First-principles data

We ran PBEsol on HSE06 geometries on the Bᵢ defect in 4H-SiC (4H polytype, charge +2, spin 1/2, about C3v symmetry, nucleus: C with 4 Si at 1.87 to 1.89 Å, 2.92 Å from the atom with the most spin, mean of 3 alike) and found that its isotropic HFCC for ¹³C is 5.13 MHz, its dipolar ¹³C hyperfine coupling constant T (A∥ = a_iso + 2T) is 1.27 MHz and its net spin within the atom's Voronoi cell is 0.013 electrons.